Calculated properties

- Nb$_{2}$W$_{8}$Mo [C2/m]: PET-MAD-S 1.6 (machine-learned potential) polycrystalline shear modulus in the Voigt-Reuss-Hill approximation 103.7 GPa, Young's modulus (Voigt–Reuss–Hill average) 266.1 GPa, ν (Hill average) 0.283, longitudinal sound velocity v$_{l}$ (polycrystalline) 4.595 km/s, polycrystalline transverse sound velocity 2.527 km/s, elastic Debye temperature θ$_{D}$ 330.8 K
- Mg2CdSe3 [Cc], (010) surface, 12.7 Å film: PBEsol surface formation energy 0.43 J/m²
- PtSiS, (100) slab, about 9 Å thick, with Se for the outermost S: N12-SX ionization energy 5.03 eV
- La2Sc2Ge2N [I4/mmm], (100) surface, 4.4 Å film: PET-OMat-S (machine-learned potential) surface formation energy 1.00 J/m²
- Mg2MnI6 [P-31m], sheet, 2 layers: r2SCAN electron affinity 3.44 eV
- lithium oxide (Li$_{2}$O), (311) slab, about 14 Å thick, with Ag for the outermost Li: HSEsol theoretical band gap 2.07 eV
- ThAgAsO [P4/nmm]: MS1 theoretical band gap 0.00 eV
- SrCa2CuF8 [P-1], neutral Cu interstitial, 36-atom cell: PBEsol total magnetic moment per cell 2 μ_B, max. atomic spin moment m$_{s}$ 0.468 μ_B
- Ti$_{2}$In(010) slab [Cmcm], 14.4 Å film: MS-PBEl (remark: doubtful: it includes the strain energy of another functional's geometry) surface formation energy 1.49 J/m²
- Nb$_{5}$Cr(010) slab [Cmmm], 20.0 Å film: r2SCAN density of electronic states g(E) within roughly 0.2 eV on either side of the Fermi level 1.176 states/eV per atom
- Ti2Ta2Pt4Al5Cu3 [Fmm2]: PBEsol (remark: doubtful: the cell and its end members may not have kept one structure) E$_{mix}$ (ref. TiTaPt$_{2}$Al$_{4}$ and TiTaPt$_{2}$Cu$_{4}$, both Pmm2) -13.91 meV per atom
- HgZn4S3Se2 [Imm2]: PBEsol theoretical minimum direct band gap 0.930 eV
- Mg2YPd4Al [R-3m], (11-20) surface, 11.3 Å film: HISS (remark: doubtful: it includes the strain energy of another functional's geometry) surface formation energy 1.14 J/m²
- YCu$_{4}$Ga$_{6}$ [P-6m2], substitutional Ge impurity at the Ga site (12-fold site), 1 in 18: MS0 density of electronic states g(E) within roughly 0.4 eV on either side of the Fermi level 0.310 states/eV per atom
- ordered In$_{0.25}$Ga$_{0.75}$P$_{0.25}$As$_{0.75}$(010) slab [P1], 8.1 Å film: LDA electron affinity 4.18 eV
- Mn$_{3}$Cu$_{4}$Ge$_{2}$(10-10) slab [P-62m], 17.9 Å film: HISS magnetic moment 1.37 μB/atom
- Nb$_{8}$Mo, (110) slab, about 14 Å thick: PBEsol unit-cell parameter a 3.247 angstrom, b-axis length 13.82 angstrom, nearest-neighbor distance averaged over all atoms 2.761 angstrom, vertical height h between the lowest and highest atoms 11.37 angstrom
- GdPtSi(110) slab [I4$_{1}$md], 7.2 Å film: HSE06 (remark: doubtful: it includes the strain energy of another functional's geometry) surface formation energy 1.36 J/m²
- ordered Mg$_{0.25}$Zn$_{0.75}$O [P2$_{1}$/m]: r2SCAN atomic volume 9.6 A^3/atom
- WTaMoRu5 [Cm]: HISS atomic volume 14.3 A^3/atom
- Rh$_{2}$Pt(100) slab [Pnma], 5.4 Å film: HSE12s theoretical band gap 0.00 eV
- InGa$_{6}$P$_{3}$Sb$_{4}$ [Cm], neutral In-on-P antisite (site 2 of 3), 42-atom cell: optPBE-vdW theoretical E$_{gap}$ (HOMO-LUMO) 0.000 eV
- Y$_{2}$ScAu$_{2}$ [P4/mbm]: PBEsol atomic volume 23.2 A^3/atom
- Zr$_{2}$NbPt$_{9}$ [P4/mmm], neutral C interstitial defect, 24-atom cell, from the pure elements: PET-MAD-S 1.6 (machine-learned potential) formation energy 2.04 eV
- Cu4ZnCdGe2S4Te4 [P1]: HSE06 theoretical band gap 0.98 eV
- GaAl$_{5}$P$_{2}$As$_{4}$ [P3m1], neutral Al vacancy (site 2 of 5), 48-atom cell: LDA (remark: doubtful: the moment doesn't fit the electron count, so bands are partly filled on this k-mesh) total magnetic moment per cell 1.211 μ_B, max. atomic spin moment m$_{s}$ 0.476 μ_B
- Hf$_{3}$Si$_{2}$ [P4/mbm], neutral Hf vacancy (6-fold site), 30-atom cell: r2SCAN+SOC density of electronic states g(E) within roughly 0.4 eV on either side of the Fermi level 0.616 states/eV per atom
- K$_{3}$HfNb$_{2}$O$_{9}$ [P-3m1], neutral Nb self-interstitial, 30-atom cell: PBEsol density of electronic states g(E) within roughly 0.4 eV on either side of the Fermi level 0.216 states/eV per atom
- ordered LuTa$_{0.5}$Nb$_{0.5}$O$_{4}$ [P2], neutral Lu vacancy (site 2 of 2), 24-atom cell: HSE06 theoretical largest E$_{g}$ near the Fermi energy 2.578 eV, theoretical E$_{gap}$ (HOMO-LUMO) 2.081 eV, total magnetic moment per cell 3 μ_B, max. atomic spin moment m$_{s}$ 0.607 μ_B
- SrNiAl$_{2}$(11-20) slab [R3m], 10.5 Å film: PBEsol WF 3.56 eV
- ZrPdNiSn [F-43m], substitutional Ta impurity at the Zr site, 1 in 8: BLYP (remark: doubtful: it includes the strain energy of another functional's geometry) ΔE$_{sub}$ 1.50 eV
- A15 trichromium silicide: r2SCAN formation enthalpy -0.15 eV/atom [experiment: formation enthalpy = -140 kJ/mol (298 K)]